compound & symmetry & case & functional & remark & result \\
\hline
Ca2Zn2As3 & C2/m & at 300 K & r2SCAN & - & a-axis phonon thermal conductivity κph 1.7 W/(m·K); κL along b 3.1 W/(m·K); lattice thermal conductivity along the c axis 2.1 W/(m·K) \\
trigonal Sc2SeO6 & P321 & at T = 300 K & r2SCAN & - & lattice heat conductivity 5.6 W/(m·K); κL (isotopically pure) 5.6 W/(m·K); lattice thermal conductivity κL for 100 nm grains 3.8 W/(m·K); thermal diffusivity α (lattice only) 2.1 mm²/s; isochoric heat capacity per unit volume 2.69 MJ/(m³ K); heat-capacity-weighted anharmonic linewidth-to-frequency ratio in percent 1.5 \\
Ca2MgP2 & Cmc21 & at 300 K & r2SCAN & - & a-axis phonon thermal conductivity κph 4.8 W/(m·K); κL along b 3.0 W/(m·K); lattice thermal conductivity along the c axis 3.8 W/(m·K) \\
monoclinic CuInSeS & Cc & at T = 300 K & r2SCAN & - & lattice heat conductivity 6.6 W/(m·K); κL (isotopically pure) 6.6 W/(m·K); lattice thermal conductivity κL for 100 nm grains 2.5 W/(m·K); thermal diffusivity α (lattice only) 3.9 mm²/s; isochoric heat capacity per unit volume 1.70 MJ/(m³ K); heat-capacity-weighted anharmonic linewidth-to-frequency ratio in percent 3.0 \\
monoclinic neodymium holmium sulfide NdHo3S6 & P2_1/m & at T = 300 K & r2SCAN & - & a-axis phonon thermal conductivity κph 2.5 W/(m·K); κL along b 4.4 W/(m·K); lattice thermal conductivity along the c axis 3.4 W/(m·K) \\
tetragonal Si3C & P-4m2 & at T = 300 K & r2SCAN & metallic, and in good metals electrons carry most of the heat; the lattice part leaves out scattering by electrons, so may be too high & lattice heat conductivity 89 W/(m·K); κL (isotopically pure) 94 W/(m·K); lattice thermal conductivity κL for 100 nm grains 34 W/(m·K); thermal diffusivity α (lattice only) 44 mm²/s; isochoric heat capacity per unit volume 2.01 MJ/(m³ K); heat-capacity-weighted anharmonic linewidth-to-frequency ratio in percent 0.46 \\
tetragonal rubidium silver oxide RbAgO & I4/mmm & at T = 300 K & r2SCAN & - & a-axis phonon thermal conductivity κph 1.9 W/(m·K); κL along b 1.9 W/(m·K); lattice thermal conductivity along the c axis 2.0 W/(m·K) \\
monoclinic lanthanum copper telluride LaCuTe2 & P2/m & at T = 300 K & r²SCAN+rVV10 & - & lattice heat conductivity 2.5 W/(m·K); κL (isotopically pure) 2.5 W/(m·K); lattice thermal conductivity κL for 100 nm grains 1.6 W/(m·K); thermal diffusivity α (lattice only) 1.9 mm²/s; isochoric heat capacity per unit volume 1.34 MJ/(m³ K); heat-capacity-weighted anharmonic linewidth-to-frequency ratio in percent 1.8 \\
tetragonal magnesium mercury zinc selenide Mg2HgZnSe4 & I-42m & at T = 300 K & r²SCAN+rVV10 & - & lattice heat conductivity 2.3 W/(m·K); κL (isotopically pure) 2.3 W/(m·K); lattice thermal conductivity κL for 100 nm grains 1.4 W/(m·K); thermal diffusivity α (lattice only) 1.5 mm²/s; isochoric heat capacity per unit volume 1.51 MJ/(m³ K); heat-capacity-weighted anharmonic linewidth-to-frequency ratio in percent 2.1 \\
C15 TaCo2 & Fd-3m & at 600 K & r2SCAN & metallic, and in good metals electrons carry most of the heat; the lattice part leaves out scattering by electrons, so may be too high & lattice heat conductivity 7.6 W/(m·K); κL (isotopically pure) 7.6 W/(m·K); lattice thermal conductivity κL for 100 nm grains 6.1 W/(m·K); thermal diffusivity α (lattice only) 2.4 mm²/s; isochoric heat capacity per unit volume 3.17 MJ/(m³ K); heat-capacity-weighted anharmonic linewidth-to-frequency ratio in percent 1.1 \\
wurtz-kesterite Li2ZnGeSe4 & - & at T = 600 K & r2SCAN & - & a-axis phonon thermal conductivity κph 2.1 W/(m·K); κL along b 2.0 W/(m·K); lattice thermal conductivity along the c axis 2.0 W/(m·K) \\
orthorhombic zirconium tin selenide ZrSn2Se4 & Pbam & at T = 300 K & r²SCAN+rVV10 & - & lattice heat conductivity 1.2 W/(m·K); κL (isotopically pure) 1.3 W/(m·K); lattice thermal conductivity κL for 100 nm grains 1.1 W/(m·K); thermal diffusivity α (lattice only) 0.88 mm²/s; isochoric heat capacity per unit volume 1.40 MJ/(m³ K); heat-capacity-weighted anharmonic linewidth-to-frequency ratio in percent 2.8 \\